DFT results

formula & space group & system & theory & remark & result \\
\hline
NiSi2 (nickel disilicide) & - & (021) surface plane, fluorite structure, unreconstructed, terrace ending in a whole Si-Ni-Si layer, vicinal to (111), lowest-energy edge termination in PBEsol at midway chemical potentials, whose least coordinated atom is Si with 6 neighbours, with 1 more Si atom per period than the crystal and its terraces would have & r²SCAN+rVV10 on rescaled PBEsol geometries & not checked against measurements & work function 4.91 eV \\
bare IrO2(110) & - & surface O atom (bonded to 3 Ir; 3.2 Å below the surface's top heavy atom; one of 6 alike) & r²SCAN on r²SCAN+rVV10 geometries & the thin slab distorts & Bader charge of O (ground state) -0.82 e; Bader charge of O (with the core hole, counting its charge) -0.60 e \\
low quartz (silicon(IV) oxide) & - & Sn dopant on a Si site, charge -1, spin 1/2, about C1 symmetry, nucleus: O with 2 Si at 1.60 to 1.64 Å, 3.31 Å from the atom with the most spin & DD-PBE0 on HSE06 geometries & a lower, rearranged state exists & isotropic ¹⁷O hyperfine coupling a -15.9 MHz; axial ¹⁷O hyperfine coupling b (A∥ = a + 2b) -1.34 MHz; quadrupole coupling eQVzz/h of ¹⁷O -5.63 MHz; net spin on the atom (in its Voronoi cell) 0.029 electrons \\
Co & P63/mmc & randomly placed Si atoms on Co sites, 12.0 per 100 lattice sites, begun with parallel moments, atoms at rest, averaged over directions & LDA + Kubo-Greenwood on PBEsol geometries & not checked against measurements & residual resistivity of one spin channel alone (spin parallel to the starting moments) 61 μΩ cm; residual resistivity of one spin channel alone (spin antiparallel to the starting moments) 200 μΩ cm \\
substrate-free 1L 2H-MoTe2 containing an intralayer Li interstitial & - & - & HSE06 & the same atoms are lower as another defect; such values missed their lab check & transition level above valence band (0/-1) 1.27 eV; transition level below conduction band (0/-1) 0.30 eV; transition level relative to the vacuum level (0/-1) -3.94 eV \\
gaseous Si(iPr)F2 & - & name: difluoro(isopropyl)silicon & ωB97M-V without VV10//ωB97X-D3(BJ) & not checked against measurements & mean static electronic polarizability 9.90 Å³ \\
gas-phase dissociation TaF5(thf)⁺ (in loosely held pieces) → TaF5⁺ + THF & - & thf: tetrahydrofuran & ωB97M-V//ωB97X-D3(BJ) & not checked against measurements & dissociation energy at 0 K 4.46 eV \\
4H-SiC:B (P63mc, [B] = 1.0×10²¹ cm⁻³, 2.08% of C sites) & - & periodic array of neutral dopants, site beside 4 Si (quasi-cubic), at the undoped r2SCAN lattice, site symmetry 3m, no spin-orbit coupling & HSE06 on r²SCAN geometries & not checked against measurements; another form is close in energy, and other methods may prefer it; its carriers are neither clearly free nor bound & shift on doping of the lowest level into which the conduction band edge splits (minority spin) 0.027 eV; spectral weight of the lowest level into which the conduction band edge splits (minority spin) 65 %; shift on doping of the second-lowest level into which the conduction band edge splits (minority spin) 0.124 eV; spectral weight of the second-lowest level into which the conduction band edge splits (minority spin) 22 %; shift on doping of the third-lowest level into which the conduction band edge splits (minority spin) 0.186 eV; spectral weight of the third-lowest level into which the conduction band edge splits (minority spin) 12 % \\
dimerized (100) surface of Si0.5Ge0.5 with (2×1) periodicity and one hydrogen atom adsorbed on each dimer atom & - & C atom (in C5H3F6O2; bonded to H and 2 C) of reacted hexafluoroacetylacetone (enol) (turned into C5H3F6O2 (with H from the slab, on Si)), coverage 0.82 per nm² & r²SCAN ΔSCF on r²SCAN+rVV10 geometries & not checked against measurements; one random arrangement of the alloy; other products may be lower & core-level C 1s binding-energy shift (relative to C bonded to H and 2 C in gaseous Hhfac) -2.31 eV; initial-state part of the C 1s shift (relative to C bonded to H and 2 C in gaseous Hhfac) -0.92 eV; final-state (screening) part of the C 1s shift (relative to C bonded to H and 2 C in gaseous Hhfac) -1.39 eV \\
a free-standing (110) film of 8 cation layers cut from polar orthorhombic (Pca21) Hf0.5Zr0.5O2 & - & polar axis c, Hf and Zr in alternate planes, with 4 H2O taken up on each face per 37 Å² cell & r²SCAN+rVV10 & not checked against measurements & energy relative to the bulk monoclinic (P21/c) phase and free H2O at 0 K -156.8 meV per cation; energy of the crystal that it was cut from relative to the bulk monoclinic (P21/c) phase 39.3 meV per cation \\
gaseous GeClBr3 & - & name: tribromochlorogermane & binary-encounter-Bethe (BEB) theory on Hartree-Fock orbitals with an ωB97M-V threshold & not checked against measurements & total electron-impact ionization cross section at 100 eV 15.8 Å²; total electron-impact ionization cross section at 200 eV 11.9 Å²; total electron-impact ionization cross section at 500 eV 6.70 Å²; total electron-impact ionization cross section at 1000 eV 3.99 Å² \\
bare m-ZrO2(-111) surface & - & Cl atom (in Cl2HSi; bonded to Si, and to Zr of the surface; one of 2 alike) of reacted SiHCl3 (split into Cl2HSi (on O and Zr) and Cl (on Zr)), coverage 0.75 per nm² & PBEsol ΔSCF on r²SCAN+rVV10 geometries & not checked against measurements; other products may be lower & core-level Cl 2p3/2 binding-energy shift (relative to Cl bonded to Si in gaseous SiHCl3) -1.10 eV \\
gas-phase reaction Ir(acac)3 + H2 → IrH(acac)2 + Hacac & - & acac: acetylacetonato & r²SCAN-D4//PBE0-D3(BJ) & not checked against measurements & reaction enthalpy at 298 K 86.2 kJ/mol \\
(10-14) FeCl2 surface & - & reaction Fe* + 2 Cl* + 2 Hacac(g) → Fe vacancy + Fe(acac)2(g) + 2 HCl(g) at a top Fe atom (originally bonded to 5 Cl), 1.50 nm² cell & RPBE//r²SCAN+rVV10 & r2SCAN+rVV10 missed its lab check on which materials etch; includes a rearrangement of the surface; its electronic state is in doubt; the vacancy's form may be peculiar to r2SCAN+rVV10 & overall reaction energy per atom removed 0.09 eV \\
the reaction CH3C* → CH3* + C* on Si-terminated CoSi2(111) & - & - & RPBE//rev-vdW-DF2 & the surface itself rearranges & activation barrier from the adsorbed reactant 2.27 eV \\
Mo monomer on Ru(0001) with a quarter of the first-layer atoms replaced by Pd & - & - & transition-state theory on RPBE with r²SCAN+rVV10's prefactor & not checked against measurements; the added element's arrangement is assumed & rate per path of hopping in the easiest direction (25 °C) 2.6e-13 s⁻¹; rate per path of hopping in the easiest direction (100 °C) 3e-08 s⁻¹; rate per path of hopping in the easiest direction (250 °C) 0.017 s⁻¹; rate per path of hopping in the easiest direction (400 °C) 27 s⁻¹ \\